First-principles data

* trigonal RuAg₂Cu₃ (space group P3m1), +2.4% biaxial strain in the (0001) plane: PBEsol (remark: doubtful) total magnetic moment per atom 0.1 Bohr magnetons per atom
* rhombohedral NiO (space group R3̄m), +1.5% uniaxial strain along [1-100], other dimensions held: RS-DDH maximum spin magnetic moment on a single atom 1.588 μ_B [lab value: unstrained NiO (rhombohedral, R-3m): ordered moment = 2 μB (for Ni, neutron diffraction)]
* tetragonal Cs₂TaOBr₅ (space group I4mm), at 4.5 GPa: HSE06 V/N 28 Å³/atom
* monoclinic C₁₆H₂₈CuN₂O₂ (space group C2/c), -2.25% biaxial strain in the (100) plane, other dimensions held: rVV10 maximum spin magnetic moment on a single atom 0.540 μ_B, energy relative to the unstrained structure 0.522 meV per atom, direction-averaged in-plane stress σ_ip (positive for tension) -0.644 GPa